Computed values

We ran r2SCAN+rVV10 on the (001) surface of Sr2Ag4Nb3O10 in Cmmm and found that its surface energy is 1.2 J/m2. When Ge8Se7S in P-1 (wavelength: 670, thickness: 2500, diameter: 30, bias: 5, gap: HSE06, bands: semilocal, hole mobility: 60, shift: -0.2) is calculated with a photodiode's simulation (drift-diffusion from r2SCAN+rVV10 and HSE06, with an input set by hand) (remark: with an input set by hand), the photodiode bandwidth is 7.18 GHz, the quantum efficiency at 670 nm is 100 %, the bandwidth-efficiency product is 7.18 GHz and the saturation current density is 740.3 A/cm².